Relaxed structures from a DFT study of a Si vacancy near the interface of SiO2 on relaxed Si0.5Ge0.5(001)

They can include metastable forms and reference structures, such as a clean host or a free molecule. Learned potentials proposed many of the starting structures, and made any amorphous part.

A periodic cell (Ge94H8O144Si177, charge -2), relaxed in HSE06:
423
Lattice="11.1006 11.1006 0 -11.1006 11.1006 0 0.0499 0.6202 30.3851" pbc="T T T"
O -0.726 5.603 0.122
O -0.574 16.601 0.12
O -0.164 11.451 0.35
Ge 1.79 7.303 0.447
O 5.396 9.192 0.404
O -5.839 9.261 0.494
O 3.545 10.961 0.466
O -7.6 11.116 0.454
Ge 6.639 12.277 0.547
Ge 1.701 18.484 0.541
O -0.142 0.706 0.634
Ge -4.46 12.31 0.578
Si 4.682 4.88 0.713
Si -4.547 6.333 0.744
Si 4.657 15.906 0.724
Si -4.451 17.425 0.74
Si -1.177 10.251 0.833
Si 0.956 12.548 0.807
Si 9.994 10.498 0.888
Si -1.556 15.567 0.9
Si -1.601 4.529 0.973
Si 1.016 1.802 1.081
Si -5.284 8.331 1.726
Si 5.867 8.302 1.711
Si 2.698 11.396 1.834
Si 2.737 5.573 1.874
Ge 0.115 8.5 1.878
Si -8.34 11.575 1.889
Ge 5.596 14.043 1.925
Ge -5.479 14.108 1.936
Si 2.831 16.859 1.914
Ge 0.128 19.785 1.939
Si -2.872 11.254 2.064
Si 8.221 11.331 2.112
Ge -0.132 14.126 2.104
Si -2.991 5.713 2.339
Si -2.864 16.789 2.313
Ge -0.096 3.428 2.482
Ge 4.196 7.097 3.099
Ge -1.351 7.122 3.349
Ge -6.879 7.197 3.255
Si -4.11 9.722 3.312
Si 6.989 9.737 3.294
Si 1.525 9.833 3.272
Si -9.545 9.999 3.314
Ge 4.101 12.685 3.295
Si 1.44 15.475 3.312
Ge -1.348 18.337 3.335
Ge -6.976 12.828 3.391
Ge -1.516 1.676 3.492
Ge -1.501 12.661 3.467
Si -4.124 15.298 3.541
Si 6.915 15.267 3.554
Ge -0.027 5.284 4.401
Si 2.624 3.169 4.64
Si 2.854 8.418 4.619
Ge 5.491 11.129 4.628
Ge -5.562 11.206 4.626
Ge 0.044 0.202 4.72
Ge 5.485 5.669 4.703
Si -8.246 8.58 4.7
Ge 0.049 11.186 4.669
Si 2.767 14.085 4.717
Ge 0.035 16.843 4.705
Ge 5.492 16.775 4.743
Si -2.713 8.487 4.759
Si 8.368 8.533 4.777
Si -2.765 14.023 4.922
Si 8.231 13.983 4.979
Ge 1.459 6.842 5.849
Si 4.126 4.244 6.095
Si -1.409 4.278 6.145
Ge -4.101 7.053 6.104
Si -1.352 9.84 6.109
Si 4.113 9.799 6.072
Si -6.923 9.901 6.116
Si 9.735 9.91 6.113
Ge 1.425 12.628 6.083
Ge -9.573 12.688 6.09
Si 4.094 15.431 6.143
Si -1.36 15.455 6.142
Ge -4.116 18.148 6.078
Ge 1.47 18.245 6.084
Ge -4.136 12.531 6.151
Ge 6.858 12.496 6.169
Ge 0.064 8.35 7.356
Ge 0.041 2.919 7.491
Si -2.756 5.649 7.51
Si 2.789 5.613 7.453
Ge -5.514 8.513 7.473
Ge 5.573 8.492 7.462
Si -8.311 11.218 7.512
Si -2.717 11.175 7.514
Si 2.781 11.182 7.465
Si 8.338 11.19 7.527
Ge -5.522 14.036 7.489
Ge 5.506 14.023 7.507
Ge 0.041 14.058 7.496
Si -2.756 16.776 7.513
Si 2.761 16.799 7.514
Ge 0.032 19.632 7.503
Ge 4.131 7.07 8.827
Si 1.433 9.772 8.813
Si 1.427 4.297 8.873
Ge -1.392 7.071 8.867
Si -4.101 9.847 8.885
Si 6.975 9.835 8.883
Si -9.645 9.857 8.913
Ge -6.949 12.64 8.891
Ge -1.381 12.629 8.878
Ge 4.104 12.608 8.898
Ge 9.707 12.629 8.884
Si -4.094 15.379 8.885
Si 1.428 15.417 8.895
Si 6.977 15.372 8.875
Ge -1.402 18.2 8.886
Ge 4.158 18.202 8.871
Ge 0.044 11.176 10.235
Ge -5.547 16.758 10.23
Ge 5.561 16.76 10.248
Ge 0.011 5.638 10.262
Si -2.767 8.487 10.255
Si 2.8 8.47 10.253
Ge -5.505 11.231 10.271
Ge 5.581 11.22 10.271
Si -2.728 14.037 10.276
Si 8.352 14.031 10.27
Si -8.309 14.06 10.268
Si 2.777 14.052 10.278
Ge -0.001 16.756 10.275
Si -2.789 19.595 10.274
Si 2.801 19.585 10.293
Ge 0.031 22.322 10.291
Ge 1.438 7.039 11.646
Si -1.413 9.849 11.616
Si 4.164 9.847 11.629
Si -6.921 9.862 11.642
Si -6.955 15.421 11.644
Si 4.145 15.414 11.648
Si -1.422 20.954 11.63
Si -1.403 4.287 11.663
Ge -4.131 7.076 11.652
Ge 1.44 12.635 11.668
Ge 7.003 12.645 11.683
Ge -9.65 12.668 11.684
Ge -4.087 12.654 11.683
Si -1.397 15.387 11.676
Ge 1.438 18.14 11.666
Ge -4.151 18.172 11.654
Si -2.776 5.65 13.019
Ge -0.025 8.458 12.971
Si -8.247 11.241 13.017
Si -2.72 11.214 13.045
Si 2.853 11.229 13.014
Ge -5.501 14.132 13.042
Ge 5.597 14.124 13.044
Si -2.786 16.749 13.02
Ge -0.036 19.56 12.982
Ge 0.027 2.981 13.1
Si 2.779 5.622 13.074
Ge -5.559 8.487 13.065
Ge 5.529 8.483 13.066
Si 8.371 11.212 13.056
Ge 0.03 14.064 13.094
Si 2.778 16.713 13.079
Si 1.397 9.858 14.254
Si 1.395 20.966 14.251
Ge -1.391 6.993 14.403
Si -4.07 9.825 14.4
Si 7.024 9.815 14.404
Ge -6.843 12.665 14.414
Ge 4.258 12.655 14.414
Ge -1.404 18.089 14.408
Ge 4.064 7.08 14.463
Ge -1.394 12.649 14.469
Ge 9.706 12.656 14.468
Si 1.453 15.383 14.548
Si -4.161 15.529 14.497
Si 6.942 15.528 14.487
Ge 4.068 18.18 14.455
Si 1.449 4.301 14.551
Si 2.611 8.509 15.731
Si 2.612 19.613 15.72
Si -2.717 8.452 15.765
Ge -5.384 11.226 15.802
Ge 0.099 11.192 15.758
Ge 5.721 11.22 15.806
Si -2.784 14.114 15.794
Si 8.318 14.123 15.793
Si -2.727 19.544 15.78
Ge 0.098 22.299 15.759
Si 2.828 13.943 15.881
Si -8.273 13.956 15.879
Ge 0.045 16.816 15.946
Ge 5.521 16.926 15.94
Ge 0.047 5.726 15.958
Ge 5.522 5.836 15.954
Si -0.911 9.399 16.948
Ge -7.356 10.247 16.855
Ge 3.753 10.239 16.862
Si -0.914 20.502 16.943
Si -9.081 11.947 16.969
Si 2.023 11.933 16.968
Si 0.817 7.741 17.098
Si 0.815 18.839 17.076
Si -3.975 12.659 17.155
Si 7.139 12.657 17.151
Si 4.225 15.342 17.212
Si -6.882 15.355 17.218
Ge -1.286 4.145 17.319
Si -4.152 7.309 17.255
Si 6.953 7.304 17.296
Ge -1.278 15.231 17.313
H -0.302 3.074 17.812
H -0.293 14.157 17.796
O -2.755 12.039 18.094
O 8.382 12.06 18.081
O -3.45 6.206 18.212
O -3.459 17.266 18.225
O 3.28 5.079 18.334
O -4.738 8.445 18.305
H 3.941 9.849 18.324
H -7.175 9.859 18.317
O 3.293 16.162 18.337
O 6.405 8.425 18.381
Si -5.621 13.739 18.397
Si 5.483 13.725 18.388
O -1.307 9.86 18.487
O -1.309 20.959 18.485
O 1.831 11.845 18.632
O -9.271 11.866 18.634
O 1.036 18.74 18.729
O 1.035 7.644 18.752
O -6.77 12.639 18.812
O 4.331 12.632 18.809
Si -2.307 5.446 19.055
Si -2.296 16.521 19.055
Si -2.201 11 19.198
Si 8.921 11.02 19.191
O 0.891 5.179 19.524
O 0.878 16.263 19.466
O 2.267 3.022 19.632
Si 2.387 4.601 19.596
O -1.268 6.569 19.616
Si 2.897 12.644 19.552
Si -8.202 12.658 19.557
O 2.255 14.104 19.617
Si 2.37 15.682 19.578
O -1.268 17.663 19.6
Si 0.328 6.664 19.828
Si -4.567 9.085 19.781
Si 6.568 9.119 19.834
O -3.518 10.306 19.838
O 7.585 10.367 19.833
O 6.112 14.249 19.787
O -4.996 14.255 19.802
Si 0.331 17.75 19.795
O -3.03 4.771 20.348
O -6.005 9.628 20.325
O -1.283 11.765 20.312
O 9.857 11.764 20.306
O 5.114 9.636 20.358
O -2.993 15.832 20.356
Si 6.624 15.339 20.839
O -4.063 7.963 20.851
Si -4.445 15.323 20.859
O 5.52 16.517 20.909
O 3.008 5.052 21.004
O 7.116 8.076 20.96
O 3.154 12.138 21.049
O 2.949 16.138 21.004
O -5.511 16.532 20.951
O -7.942 12.147 21.053
O 3.858 18.559 21.107
O 3.923 7.459 21.182
O 0.661 7.091 21.345
O 0.693 18.156 21.31
Si 4.204 5.928 21.6
Si -6.793 8.938 21.569
Si 4.33 8.958 21.611
Si 4.146 17.038 21.563
Si -0.708 11.414 21.792
Si 10.415 11.409 21.792
O -1.155 9.887 22.02
O 0.894 11.456 22.034
O -1.137 20.983 22.021
O -8.075 9.774 22.055
O 3.013 9.766 22.05
O -10.188 11.464 22.064
Si 2.489 11.292 22.241
Si -8.589 11.303 22.256
O -4.321 14.576 22.273
O 6.757 14.6 22.253
Si -4.279 7.964 22.457
Si 6.861 8.097 22.563
O -5.683 8.741 22.753
O 5.428 8.833 22.816
Si 0.513 6.854 22.934
O -1.394 12.377 22.882
O 9.699 12.356 22.876
Si 0.499 17.924 22.891
O -4.294 6.463 23.031
O -4.24 17.681 23.093
O 4.17 5.752 23.205
O -3.093 8.684 23.224
O 4.126 16.924 23.173
O -0.139 5.425 23.299
O -0.09 16.472 23.274
O 7.998 8.877 23.377
Si -1.56 9.092 23.352
Si -1.517 20.218 23.381
O -0.625 18.908 23.451
O -0.502 7.922 23.56
O 1.933 6.999 23.671
O -8.048 11.796 23.696
O 3.007 11.785 23.688
O 1.886 18.161 23.678
Si -4.63 14.199 23.808
Si 6.441 14.181 23.772
O 5.044 13.405 23.908
O -6.039 13.444 23.979
O -1.41 3.451 24.218
Si -1.919 13.068 24.242
O 7.544 13.102 24.224
Si 9.149 13.06 24.216
O -3.527 13.122 24.274
O -1.378 14.559 24.262
Si 3.186 6.28 24.384
Si 3.159 17.449 24.366
Si -1.063 4.967 24.546
Si -3.998 5.932 24.536
Si -1.019 16.078 24.542
O -1.539 9.994 24.648
Si -3.952 17.073 24.569
O -2.401 5.856 24.697
O 6.483 15.538 24.667
O -4.577 15.58 24.663
O -2.355 16.967 24.709
O -1.168 21.052 24.679
Si -7.11 12.547 24.79
Si 3.969 12.545 24.75
O 2.734 5.027 25.279
O 3.94 7.37 25.295
O 2.744 16.179 25.251
O 3.913 18.526 25.298
O -4.62 6.997 25.589
O 6.522 7.013 25.645
O -1.416 12.343 25.59
O 9.597 12.324 25.577
O -8.045 13.558 25.627
O 3.065 13.604 25.553
O 4.668 11.554 25.836
O -0.27 5.069 25.935
Si -1.012 10.813 25.893
Si 10.2 10.879 25.936
O -6.391 11.548 25.857
O -0.2 16.235 25.913
O 0.596 10.678 26.01
O -10.41 11.013 26.16
Si 3.147 3.895 26.35
Si -5.948 7.595 26.331
Si 5.157 7.585 26.343
Si 3.144 15.024 26.296
O -5.875 9.15 26.782
O 5.178 9.15 26.759
O -6.484 15.278 26.947
O 4.589 15.288 26.956
Si 4.456 10.563 27.122
O -1.686 10.227 27.234
O 9.536 10.215 27.25
Si -6.589 10.568 27.154
O -8.182 10.372 27.335
O 2.857 10.385 27.291
Si 1.376 10.977 27.403
Si -0.523 5.03 27.527
O 2.138 15.014 27.531
Si -0.472 16.248 27.5
O 2.182 3.91 27.616
Si -9.609 11.055 27.566
O 1.274 12.56 27.642
O 4.934 6.694 27.666
O 4.946 17.793 27.653
O -1.977 16.749 27.814
O -2.036 5.51 27.851
O -0.279 3.516 28.093
O -9.584 12.561 28.102
O -0.289 14.745 28.11
Si -5.921 16.25 28.113
Si 5.135 16.252 28.133
O 0.56 17.323 28.147
O 0.533 6.047 28.203
O -4.357 15.863 28.204
Si 1.15 14.015 28.303
O 6.671 15.8 28.318
Si 1.207 2.987 28.497
O 4.992 11.154 28.543
Si -0.973 9.706 28.593
O 0.569 10.233 28.581
O -6.073 11.17 28.579
O 0.677 21.267 28.635
O -0.884 8.117 28.718
Si -0.902 20.888 28.667
Si -3.11 16.553 28.95
Si -3.146 5.383 29.019
O -0.943 19.312 28.958
Si 0.168 7.071 29.421
O -6.626 16.055 29.538
O 4.356 16.104 29.539
Si 0.175 18.22 29.452
O -3.632 17.942 29.625
O -3.694 6.79 29.657
H -3.68 13.413 29.713
H 7.415 13.413 29.696
O -1.8 10.319 29.825
O 9.46 10.629 29.817
O 1.57 13.908 29.845
O 1.478 3.183 30.068
O -2.503 15.585 30.113
O -2.524 4.451 30.202
H 2.653 9.061 30.199
Si -6.08 11.34 30.23
Si 5.054 11.262 30.193
H -8.288 8.957 30.382
